Computed values

r2SCAN+rVV10 gives the SrTiO$_{3}$(100)/NaInS$_{2}$(10$\bar{1}$4) interface a work of separation W$_{sep}$ of 1.22 J m⁻², a shortest film–substrate distance of 2.47 Å and an interfacial dipole shift of 0.287 eV.
r2SCAN+rVV10 predicts that the Mo(110)/LaOCl(001) interface (remark: this method failed a lab check: work of separation) has a work of separation W$_{sep}$ of 0.712 J m⁻².